Calculated properties

formula & space group & case & method & remark & result \\
\hline
GeSi$_{4}$C$_{5}$ & R3m & P = 1 GPa & DFT-LDA & - & average DOS within approximately ±0.2 eV of the Fermi level 0.183 states/eV per atom \\
CoNiGeSi & P2$_{1}$ & under biaxial strain of -1.5% in the (010) plane & r²SCAN & - & average DOS within approximately ±0.2 eV of the Fermi level 0.425 states/eV per atom \\
Ge3C & P-6m2 & - & GGA-PBE & doubtful & average DOS within approximately ±0.2 eV of the Fermi level 0.247 states/eV per atom \\
ZrWN & Cm & - & SCAN & - & average DOS within approximately ±0.2 eV of the Fermi level 0.325 states/eV per atom \\
GeNbCSn & Pmm2 & - & rSCAN & - & average DOS within approximately ±0.2 eV of the Fermi level 0.543 states/eV per atom; mean Fermi speed 4.224 10⁵ m/s \\
NaTlIn$_{2}$C$_{2}$ & P$\bar{6}$m2 & - & r²SCAN & - & average DOS within approximately ±0.2 eV of the Fermi level 0.237 states/eV per atom \\
CdZnO$_{2}$ & P4/mmm & - & DFT-LDA & - & average DOS within approximately ±0.2 eV of the Fermi level 0.083 states/eV per atom \\
AuCu2Sn & Ama2 & - & TPSS & - & average DOS within approximately ±0.2 eV of the Fermi level 0.258 states/eV per atom \\